| crystal | space group | system | method | remark | isotropic ¹⁰³Rh hyperfine coupling a [MHz] | axial ¹⁰³Rh hyperfine coupling b (A∥ = a + 2b) [MHz] |
|---|---|---|---|---|---|---|
| ZnGaInO4 | P2/m, monoclinic | point defect Rh_Ga, Ga and Zn ordered in rows, charge +1, spin 1/2, about Cs symmetry, nucleus: Rh with 5 O at 1.86 to 2.05 Å, part of the defect and with the most spin | HSE06 | transition-metal guests' couplings missed their lab check; the orbital term is left out, and may be large | 48.5 | 24.7 |